Simulation summary

Compound & Space group & System & Functional & Result \\
\hline
C15H15Cl5Cu5N3S3 & Cm & - & r²SCAN+rVV10 shifted to the HSE06 gap & index of refraction at 52° to the a-axis for a wavelength of 589 nm 1.98; principal refractive index at 589 nm (axis inclined 35° to c) 2.28; refractive index at 589 nm for light polarized along b 2.34 \\
Fe2Ga & P63/mmc & - & r2SCAN & (ρλ)_max (worst transport axis) 12.0 ×10⁻¹⁶ Ω m²; spin polarisation of the current 76 % \\
Sc4PdGe3 & Pmm2 & - & r2SCAN & NN Ge–Ge separation 2.63 Å; Pd–Ge nearest-neighbor distance 2.64 Å; Sc–Ge nearest-neighbor distance 2.78 Å; Sc–Pd nearest-neighbor distance 2.79 Å \\
CsCuRhBr6 & C2 & - & r²SCAN+rVV10 & ΔE_f -0.79 eV atom⁻¹ \\
Sc4Au3Zn & R-3m & - & r2SCAN & optical dielectric constant (real part, 633 nm) -1.2; ε″(633 nm) 8.7 \\
ordered RbHg0.5Cd0.5Br3 & C2/m & - & r²SCAN+rVV10 & average volume per atom 32.5 A^3/atom \\
CrU2N3 & Immm & - & HSE06 & computed energy band gap 0.00 eV \\
ScNi2Sn3 & I4/mmm & 119Sn Mössbauer spectroscopy & r2SCAN & site-averaged isomer shift δ_IS (CaSnO3 or SnO2 reference) 1.82 mm/s \\